Simulation summary

Ru2NiAl3 (P-3m1), at 5 GPa; PET-OMat-S (machine-learned potential); lowest optical phonon at the zone centre (negative if imaginary): 189.2 cm⁻¹